| Formula | Case | Method | Remark | Mean E_ads per N from NH3(g) with release of 3/2 H2(g), negative for exothermic adsorption [eV] |
|---|---|---|---|---|
| chemisorbed atomic N layer on the Cu(111) surface | 5.9 N/nm² | rev-vdW-DF2 | this method missed its lab check on pure metals; metastable, as a structure with two adatoms bonded lies lower | 2.08 |